Simulation summary

tetragonal BaKSeBr (P4/mmm) | LDA | heat of formation: -1.99 eV/atom
InRhTe2 (R-3m) | r2SCAN | heat of formation: -0.23 eV/atom
tetragonal ordered LiMgSb0.5As0.5 (P4mm) | r2SCAN | heat of formation: -0.68 eV/atom
cubic V3Al intermetallic (Pm-3n) | RPA@r²SCAN (remark: doubtful: it includes the strain energy of another functional's geometry) | heat of formation: -0.14 eV/atom